## a-Al2O3 slab with 7.2 surface OH per nm², reaction O-H* + Ru(EtCp)(NC4H4) → O-Ru(EtCp)* + pyrrole (Ru(EtCp)(NC4H4) = (ethylcyclopentadienyl)(pyrrolyl)ruthenium), supercell area of 1.11 nm²
ωB97M-V//r2SCAN+rVV10 results
remark: r2SCAN+rVV10 missed its lab check on barriers; a lower path may exist; one patch of a glass that a learned potential made; the slab has a lower form
activation energy from the adsorbed state: 2.05 eV
apparent barrier (transition state vs. separated reactants): -0.04 eV

## Si(111):H with one H per top Si, etch step (*Si)3SiH + H2O(g) + H2O(g) → (*Si)3Si(OH) + H2(g) + H2O(g) (H2O replacing H, with a second H2O as the proton's relay), cell area 1.15 nm²
RPBE//r2SCAN+rVV10 results
remark: r2SCAN+rVV10 missed its lab check on barriers
activation barrier relative to the adsorbed state: 1.44 eV
energy of the transition state relative to the isolated reactants: 1.48 eV
reverse barrier from the adsorbed products: 1.92 eV
overall barrier including desorption (largest rise from any state to a later one): 1.48 eV

## α-cristobalite SiO2(101) with 4.9 single Si-OH groups per nm², reaction O-AlEt2* + H2O → O-AlEt(OH)* + C2H6 (co-reactant's ligand exchange; following O-H* + AlEt3 → O-AlEt2* + C2H6; the grafted Al is bonded to one O and one OH of the surface), surface supercell of 1.63 nm²
RPBE//r2SCAN+rVV10 results
remark: r2SCAN+rVV10 missed its lab check on barriers
activation barrier relative to the adsorbed state: 0.71 eV
apparent activation energy (TS relative to the separated reactants): 0.07 eV
reverse barrier from the adsorbed products: 1.25 eV

## clean (100)-oriented TiN surface, reaction [C2H3O2]* + Mo(C6H6)2 → [C2H3O2]Mo(C6H6)* + C6H6 at a full inhibitor layer of acetic acid (bound by AcOH → C2H3O2* + ½ H2; 5.6 per nm²), less one molecule per cell,, supercell area of 1.78 nm²
optB88-vdW//r2SCAN+rVV10 results
remark: not checked against measurements; from a constrained structure, not a true saddle
activation energy from the adsorbed state: 3.51 eV

## 4H-SiC(0001) with H on all other sites, reaction SiH3Cl(g) → SiH3* + Cl* (dissociative adsorption) at two neighbouring top atoms (bare Si and bare Si), surface supercell of 0.98 nm²
r2SCAN+rVV10 results
remark: this method missed its lab check on barriers; a spin crossing wasn't calculated; its electronic state is in doubt
activation barrier relative to the adsorbed state: 0.25 eV
apparent activation energy (TS relative to the separated reactants): 0.00 eV
reverse activation barrier Ea(rev): 3.18 eV
overall kinetic barrier (largest cumulative energy climb between any state and a later one): 0.25 eV

## a-HfO2 slab with 6.7 surface OH per nm², reaction Hf(MeCp)2Me(OMe) → Hf(MeCp)2(OMe)* + Me* (Hf(MeCp)2Me(OMe) = methoxo(methyl)bis(methylcyclopentadienyl)hafnium), supercell area of 1.19 nm²
rev-vdW-DF2//r2SCAN+rVV10 results
remark: r2SCAN+rVV10 missed its lab check on barriers; a lower path may exist; one patch of a glass that a learned potential made; other bonds change too
activation energy from the adsorbed state: 1.70 eV
apparent barrier (transition state vs. separated reactants): 0.39 eV

## (0001)-oriented β-Si3N4 with a mixed surface termination of F (6.0 per nm²) and NH (6.0 per nm²), ligand transfer F* + Al(CH3)3 → CH3* + AlF(CH3)2, which hands CH3 to a top Si atom (originally bonded to 3 N and 1 F), cell area 1.50 nm²
RPBE//r2SCAN+rVV10 results
remark: r2SCAN+rVV10 missed its lab check on barriers; a higher saddle may lie on the way
activation barrier relative to the adsorbed state: 1.81 eV
energy of the transition state relative to the isolated reactants: 1.99 eV
reverse barrier from the adsorbed products: 2.03 eV
overall barrier including desorption (largest rise from any state to a later one): 1.99 eV

## clean Ge(001)-(2×1) apart from the reaction site, reaction H* + H* → H2(g) (recombinative desorption) at the two atoms of one dimer (Ge-H and Ge-H), surface supercell of 2.56 nm²
r2SCAN+rVV10 results
remark: this method missed its lab check on barriers; a higher saddle may lie on the way; other bonds change too; the surface rearranged as it relaxed
Ea: 1.97 eV
reverse barrier from the adsorbed products: 0.80 eV

## Si0.5Ge0.5(100)(2×1) with one Cl per dimer atom, etch step (*Ge)2GeCl2 + Cl2(g) → (*Ge)GeCl3 + *GeCl (Cl2 breaking the Ge-Ge back bond; once the site has reacted with 1 Cl2), at a site where one Ge atom starts bonded to Cl at 2.14, Cl at 2.25, Ge at 2.43, Ge at 2.53 Å, 1.22 nm² cell
r2SCAN+rVV10 results
remark: this method missed its lab check on barriers; a lower path may exist; includes the strain of a crowded layer; one random arrangement of the alloy
activation barrier relative to the adsorbed state: 0.45 eV
energy of the transition state relative to the isolated reactants: 0.29 eV
barrier height for the reverse reaction: 2.69 eV
overall barrier height, max(Ej − Ei) for state j after state i: 0.45 eV

## bare Ru(0001) surface, reaction C6H17N2Si* + H2 → SiMe2(NMe2)2 + H* at a full inhibitor layer of bis(dimethylamino)dimethylsilane (bound by SiMe2(NMe2)2 → SiC6H17N2* + ½ H2; 1.9 per nm²), supercell area of 1.57 nm²
rev-vdW-DF2//r2SCAN+rVV10 results
remark: r2SCAN+rVV10 missed its lab check on layers' densities and losses; the reference surface relaxed to a lower form
activation energy from the adsorbed state: 0.36 eV
apparent barrier (transition state vs. separated reactants): 0.31 eV
largest local barrier along the path, from an on-path minimum: 0.68 eV
ΔE_rxn (separated reactants → adsorbed products): -0.55 eV
reaction energy from the separated reactants to the separated products: 0.38 eV
energy required to desorb the gaseous product: 0.93 eV

## otherwise clean GaN(10-10), reaction H* + H* → H2(g) (recombinative desorption) at two top atoms that surface each other across a trough (Ga-H and N-H), 1.32 nm² cell
HSE06-D3(BJ)//r2SCAN+rVV10 results
remark: r2SCAN+rVV10 missed its lab check on barriers
Ea: 1.46 eV
reverse barrier from the adsorbed products: 0.13 eV
overall energy barrier including desorption (largest rise from any state to a later one): 1.52 eV

## F/H-terminated AlN(10-10) (one F per surface Al, one H per surface N), etch step *AlF + *NH + HF(g) → *AlF-F + *NH-H (HF splitting its H-F bond over AlF and NH), in-plane cell area of 0.93 nm²
rev-vdW-DF2//r2SCAN+rVV10 results
remark: not checked against measurements
activation barrier relative to the adsorbed reactants: 1.67 eV
E(TS) − E(separated reactants): 1.21 eV
backward barrier: 0.22 eV

## alpha-AlF3 (01-12), 5-fold coordinated site, ligand transfer F* + AlCl3 → Cl* + AlFCl2, which hands Cl to a top Al atom (originally bonded to 5 F), cell area 1.92 nm²
r2SCAN+rVV10 results
remark: this method missed its lab check on barriers; no saddle was found; the ligand ends on another atom
activation barrier relative to the adsorbed state: 3.00 eV